At the PBEsol level, Ge1 Si2 in Imma, orthorhombic (under an applied pressure of 6 GPa) shows a softest optical mode frequency at q = 0 (negative if unstable) of 89.71 1/cm, a directionally averaged lattice thermal conductivity κL at room temperature of 42.22 W/m·K and a directionally averaged lattice thermal conductivity at room temperature without isotope scattering of 46.65 W/m·K. At the mBEEF level, alpha-tin (+2% biaxial strain parallel to (111), zero out-of-plane strain) shows an electronic DOS in a window of about ±0.2 eV centered on the Fermi energy of 0.064 states/eV per atom, a strain-induced change in total energy of 6.647 meV atom⁻¹ and an avg. in-plane stress (+ = tension) of 1.528 GPa. According to PBEsol, Al2 Pt1 Rh1 in Cmmm, orthorhombic (in the RhNiAl2 lattice) has a softest optical mode frequency at q = 0 (negative if unstable) of 110.8 1/cm. According to r2SCAN+D3(BJ)-ATM, O2 Rb1 Sc1 in P63/mmc, hexagonal has a softest optical mode frequency at q = 0 (negative if unstable) of -109.8 1/cm, an average electronic part of the relative permittivity of 3.647 and a n_avg (long-wavelength limit, mean over directions) of 1.910. According to r²SCAN, Mg2Sn2P3As in C2 (+2.25% biaxial strain in the (001) plane) has a softest optical mode frequency at q = 0 (negative if unstable) of 84.41 1/cm. According to PBEsol, At3 Ca5 P3 Sr1 in Cm, monoclinic (under an applied pressure of 6 GPa) has a softest optical mode frequency at q = 0 (negative if unstable) of 60.70 1/cm, an average electronic part of the relative permittivity of 7.327 and a n_avg (long-wavelength limit, mean over directions) of 2.707. According to GFN1-xTB (tight binding), Ag1 Cu2 I4 in P-42m, tetragonal ((001)-plane biaxial strain: -1.2%) (remark: doubtful: the average over energy may be far from the value at the Fermi level itself, and can even change the other way) has an electronic DOS in a window of about ±0.2 eV centered on the Fermi energy of 1.158 states/eV per atom. At the r²SCAN level, Hg3 Mg1 S1 Se2 Te1 in Cm, monoclinic ((100)-plane biaxial strain: -2.4%) shows a strain-induced change in total energy of 8.352 meV atom⁻¹ and an avg. in-plane stress (+ = tension) of -1.912 GPa. According to r²SCAN, Cd1 Mg1 S2 in Cm, monoclinic has an average volume per atom of 24.0 Å^3/atom. According to PBEsol, C1 Hf2 N1 Zr1 in R3m, rhombohedral (remark: doubtful: the cell is unstable against strain in DFT) has an elastic modulus C11 of 376.5 GPa, an elastic modulus C12 of 79.29 GPa, an elastic modulus C13 of 97.15 GPa, an elastic modulus C33 of 351.9 GPa and an elastic modulus C44 of -16.99 GPa. At the HSE06 level, Cd4 Mg1 Se2 Te3 in R3m, rhombohedral (under an applied pressure of 6 GPa) (remark: without LO-TO splitting) shows a highest Γ-point phonon frequency of 316 1/cm. According to PBEsol, TiMoCu2Ge4 in P4mm (remark: without LO-TO splitting) has a highest Γ-point phonon frequency of 282 1/cm. According to LDA, Ca1 Cd1 O2 in Pnma, orthorhombic (remark: without LO-TO splitting) has a highest Γ-point phonon frequency of 617 1/cm. According to EAM (force field), Au1 Ti3 in P4/mmm, tetragonal ((001)-plane biaxial strain: +2%) (remark: doubtful: it relaxed to a cell whose proportions differ from the given one's by over 8%) has a strain-induced change in total energy of 2.577 meV atom⁻¹ and an avg. in-plane stress (+ = tension) of 1.075 GPa. According to r²SCAN, Al4AsP3 in Pmm2 has a heat of formation of -0.72 eV atom⁻¹. At the PBEsol level, Au1 P1 Sr1 in P-6m2, hexagonal shows an elastic modulus C13 of 35.10 GPa, an elastic modulus C33 of 97.13 GPa, an elastic modulus C44 of 32.29 GPa, a Voigt-Reuss-Hill Poisson ratio ν_VRH of 0.281, a polycrystalline longitudinal sound velocity of 4.003 km/s and a vt (polycrystal) of 2.211 km/s.